DFT results

formula; case; method; remark; quadrupole coupling C_Q of ¹⁷O [MHz]
glassy InGaZnO₄; O atom (bonded to 1 In, 1 Ga and 1 Zn at 1.83 to 2.12 Å), quenched structure 7, no defects; HSE06 on r²SCAN geometries; "such values missed their lab check; a learned potential made the glass"; 5.45